Simulation summary

r2SCAN+U+rVV10 run on Ra2MnCl6 (P21/c), at 300 K finished: median mean free path Λ of thermal energy carriers = 26 nm, median v_g (heat carriers) = 1.6 km/s, median τ of heat-carrying phonons = 15 ps
r2SCAN+U run on CaNiC₂O₆ (R3̄), at T = 300 K finished: median mean free path Λ of thermal energy carriers = 26 nm, median v_g (heat carriers) = 3.6 km/s, median τ of heat-carrying phonons = 5.3 ps
DFT (r2SCAN) run on Sr3MgPdO6 (R-3c), at 600 K finished: median mean free path Λ of thermal energy carriers = 13 nm, median v_g (heat carriers) = 3.3 km/s, median τ of heat-carrying phonons = 3.1 ps
DFT (r2SCAN) run on ZnSrOSe (P6₃mc), at T = 300 K finished: median mean free path Λ of thermal energy carriers = 18 nm, median v_g (heat carriers) = 2.1 km/s, median τ of heat-carrying phonons = 8.8 ps
DFT (r2SCAN) run on CuInAl4Se8 (C2), at 600 K finished: median mean free path Λ of thermal energy carriers = 58 nm, median v_g (heat carriers) = 2.3 km/s, median τ of heat-carrying phonons = 22 ps
DFT (r2SCAN) run on AgAsS2 (R-3), at 300 K finished: median mean free path Λ of thermal energy carriers = 40 nm, median v_g (heat carriers) = 1.6 km/s, median τ of heat-carrying phonons = 17 ps
r2SCAN+rVV10 run on graphite (carbon) (P6₃/mmc), at T = 600 K finished: median mean free path Λ of thermal energy carriers = 88 nm, median v_g (heat carriers) = 10 km/s, median τ of heat-carrying phonons = 3.6 ps
DFT (r2SCAN) run on Sr₆YAlB₆O₁₈ (R3̄), at T = 300 K finished: median mean free path Λ of thermal energy carriers = 25 nm, median v_g (heat carriers) = 3.1 km/s, median τ of heat-carrying phonons = 7.1 ps
r2SCAN+rVV10 run on ordered Cd₀.₅Zn₀.₅Te (P4̄m2), at T = 300 K finished: median mean free path Λ of thermal energy carriers = 91 nm, median v_g (heat carriers) = 1.7 km/s, median τ of heat-carrying phonons = 57 ps
DFT (r2SCAN) run on Ga8As7N (F-43m), at 300 K finished: median mean free path Λ of thermal energy carriers = 140 nm, median v_g (heat carriers) = 2.5 km/s, median τ of heat-carrying phonons = 61 ps
r2SCAN+rVV10 run on AlIn₄AgSe₈ (P4̄2m), at T = 300 K finished: median mean free path Λ of thermal energy carriers = 21 nm, median v_g (heat carriers) = 1.4 km/s, median τ of heat-carrying phonons = 14 ps
r2SCAN+rVV10 run on CaSr₂Se₃ (Immm), at T = 600 K finished: median mean free path Λ of thermal energy carriers = 16 nm, median v_g (heat carriers) = 2.2 km/s, median τ of heat-carrying phonons = 7.1 ps